Calculated properties

Compound	Space group	Theory	Result
Cs2La2HfS6	C2/m, monoclinic	r2SCAN+rVV10	electric field gradient (EFG) V_zz at cesium nuclei -12.1 ×10²¹ V/m²; EFG asymmetry parameter η at the Cs site 0.17; absolute value of the nuclear quadrupole coupling constant of cesium 1.00 MHz; max. NQR freq. (Cs) 0.214 MHz; electric field gradient (EFG) V_zz at lanthanum nuclei 7.77 ×10²¹ V/m²; EFG asymmetry parameter η at the La site 0.03
LiRhGeO4	Imma, orthorhombic	r2SCAN	electric field gradient (EFG) V_zz at germanium nuclei -5.73 ×10²¹ V/m²; EFG asymmetry parameter η at the Ge site 0.56; absolute value of the nuclear quadrupole coupling constant of germanium 27.2 MHz; max. NQR freq. (Ge) 4.41 MHz